tetragonal MgMnPd14 (P4/mmm, No. 123), neutral Mn_Pd defect (site 1 of 5), 32-atom cell, from the pure elements
functional: OFR2
remark: doubtful: it includes the strain energy of another functional's geometry
formation energy: -0.89 eV

triclinic Pb6SSeTe4 (P1, No. 1), neutral V_Te defect (site 3 of 4), 36-atom cell, from the pure elements
functional: HSE
remark: doubtful: it includes the strain energy of another functional's geometry
formation energy: 2.15 eV

monoclinic CuSO3 (C2/m, No. 12), neutral Cu_i defect, 30-atom cell, from the pure elements
functional: rVV10
formation energy: 0.65 eV

tetragonal La9AlSn2 (P4/mmm, No. 123), neutral Al_Sn defect, 24-atom cell, from the pure elements
functional: r2SCAN+SOC
remark: doubtful: it includes the strain energy of another functional's geometry
formation energy: 1.29 eV

hexagonal Mg4IrRhSn2 (P-6m2, No. 187), neutral V_Sn defect (next to 3 Rh), 32-atom cell, from the pure elements
functional: r²SCAN
formation energy: 2.95 eV

tetragonal CuMn4GaSe8 (I-4m2, No. 119), neutral V_Se defect (next to 1 Cu and 3 Mn), 28-atom cell, from the pure elements
functional: PET-OMat-S (machine-learned potential)
formation energy: 1.58 eV

monoclinic Zr3Ti4NiSi8 (Pm, No. 6), neutral V_Zr defect (site 2 of 3), 32-atom cell, from the pure elements
functional: r2SCAN+SOC
remark: doubtful: it includes the strain energy of another functional's geometry
formation energy: 3.48 eV

orthorhombic Ta4NbMo3 (Pmmm, No. 47), neutral Ta_Nb defect, 32-atom cell, from the pure elements
functional: GGA-PBEsol
formation energy: 0.01 eV

monoclinic Ag3Zn4Al2 (C2/m, No. 12), neutral V_Zn defect (next to 6 Ag, 2 Al and 4 Zn), 36-atom cell, from the pure elements
functional: r²SCAN
remark: doubtful
formation energy: 0.16 eV

monoclinic Y4SiPTe2 (P2/m, No. 10), neutral V_Te defect (site 1 of 2), 32-atom cell, from the pure elements
functional: HSE
remark: doubtful: it includes the strain energy of another functional's geometry
formation energy: 4.14 eV

trigonal La3RhAg2In3 (P31m, No. 157), neutral V_La defect, 27-atom cell, from the pure elements
functional: r²SCAN
formation energy: 2.76 eV

monoclinic Pt3Ni5Ge5Si3 (Cm, No. 8), neutral Ni_Ge defect (site 2 of 4), 32-atom cell, from the pure elements
functional: N12
remark: doubtful: it includes the strain energy of another functional's geometry
formation energy: 1.54 eV

tetragonal Pt6AuSn (P4/mmm, No. 123), neutral Au_Sn defect, 32-atom cell, from the pure elements
functional: r²SCAN
formation energy: 1.57 eV

monoclinic La3NPBi (P21/m, No. 11), neutral V_P defect, 24-atom cell, from the pure elements
functional: PET-MAD-S 1.6 (machine-learned potential)
formation energy: 4.03 eV

monoclinic Cd7SnS2Se6 (Cm, No. 8), neutral V_Cd defect (site 6 of 7), 32-atom cell, from the pure elements
functional: GGA-PBEsol
remark: doubtful: it relaxed to a cell whose proportions differ from the given one's by over 8%
formation energy: 1.36 eV

ZrMoCN (P3), neutral Mo vacancy (6-fold site), 36-atom cell, from the pure elements
functional: MS1
remark: doubtful: it includes the strain energy of another functional's geometry
formation energy: 2.25 eV

tetragonal PtNi3Al4 (I4/mmm, No. 139), neutral V_Pt defect, 32-atom cell, from the pure elements
functional: PET-OMAD-S (machine-learned potential)
formation energy: 2.00 eV

tetragonal BaPtZn3 (I4mm, No. 107), neutral V_Zn defect (4-fold site), 25-atom cell, from the pure elements
functional: PET-OMAD-S (machine-learned potential)
formation energy: 0.83 eV

orthorhombic Sc6InAl5 (Immm, No. 71), neutral V_Sc defect (next to 6 Al, 2 In and 6 Sc), 24-atom cell, from the pure elements
functional: GGA-PBEsol
formation energy: 1.10 eV

orthorhombic Ba2Lu2O5 (Ima2, No. 46), neutral V_O defect (site 3 of 3), 36-atom cell, from the pure elements
functional: r2SCAN+D3(BJ)
formation energy: 6.27 eV

orthorhombic La3Pd (Cmcm, No. 63), neutral La_Pd defect, 24-atom cell, Pd-rich
functional: MACE-MPA-0 (machine-learned potential)
formation energy: 2.87 eV

Ti2IrRh9 (P4/mmm), neutral Rh vacancy (site 2 of 4), 48-atom cell, from the pure elements
functional: PET-OMat-S (machine-learned potential)
formation energy: 2.47 eV

tetragonal MgLa14Bi (P4/mmm, No. 123), neutral Mg_La defect (site 5 of 5), 32-atom cell, from the pure elements
functional: r²SCAN
remark: doubtful: the cells may differ in a second way, such as a distortion that only some of them made, so their differences needn't come from the stated change
formation energy: -0.04 eV

tetragonal Ag9In2Bi (P4/mmm, No. 123), neutral V_In defect, 24-atom cell, from the pure elements
functional: PET-OMat-S (machine-learned potential)
formation energy: 0.86 eV